DFT results

[mBEEF] Ti3Ni2 (P4/mmm), (110) surface, 8.4 Å film (remark: doubtful: it includes the strain energy of another functional's geometry): surface energy = 1.67 J m⁻²
[HSE] Ge₇Si (Pm), neutral silicon vacancy, simulation box of 32 atoms (remark: doubtful): M_tot per cell = 0.250 μ_B, max. atomic spin moment m_s = 0.099 μ_B
[GGA-PBEsol] FeN₂ (Pnnm), (010)-oriented surface, 4.6-Å-thick slab: surface energy = 1.16 J m⁻²
[r²SCAN+SOC] La4As3Se (P2/c): N(E) within ~0.4 eV of E_F = 0.275 states/eV per atom
[HSE] Ba₂CaAu (P4mm): N(E) within ~0.4 eV of E_F = 0.839 states/eV per atom
[GGA-PBEsol] C11b HfPd₂ (remark: doubtful: it relaxed to a cell whose proportions differ from the given one's by over 8%): N(E) within ~0.4 eV of E_F = 0.562 states/eV per atom
[HISS+SOC] La2OSe2 (Cmc21), (100) surface, 6.2 Å film: computed minimum direct band gap = 2.729 eV
[optB88-vdW] Sr₂AgCu₃Sb₄ (P4̄m2), neutral antimony vacancy (site 1 of 3), simulation box of 30 atoms: N(E) within ~0.4 eV of E_F = 0.310 states/eV per atom